ZnMg4Se5(010) surface in Cmc21 | r2SCAN+rVV10 | surface energy: 0.57 J/m²